crystal & space group & case & functional & remark & result \\
\hline
BaVO$_{2}$(AsO$_{4}$) & P2$_{1}$/c & conduction-band electrons & HSE06 with spin–orbit coupling & The electrons are so heavy that they may hop rather than move in bands, which the calculation assumes & thermopower at 600 K for a doping level of 1e+18 cm⁻³ -770 μV/K; thermopower at 600 K for a doping level of 1e+19 cm⁻³ -571 μV/K; thermopower at 600 K for a doping level of 1e+20 cm⁻³ -372 μV/K; thermopower at 600 K for a doping level of 1e+21 cm⁻³ -166 μV/K \\
Ba$_{3}$Ti$_{2}$O$_{7}$ & Fmm2 & at 300 K & r2SCAN meta-GGA & - & 50% thermal conductivity accumulation frequency 55 1/cm; 90% thermal conductivity accumulation frequency 242 1/cm \\
CdI2-type vanadium diiodide & - & - & r²SCAN+U+rVV10 & without LO-TO splitting & top zone-centre optical mode 216 1/cm \\
Sc$_{3}$Al$_{5}$O$_{12}$ & Ia-3d & at 600 K & r2SCAN meta-GGA & - & cubic-to-harmonic force ratio in percent at classical thermal displacements 18; percentage of the inverse lifetime of heat-carrying phonons due to four-phonon collisions 8; off-diagonal contribution to lattice thermal conductivity in percent 54 \\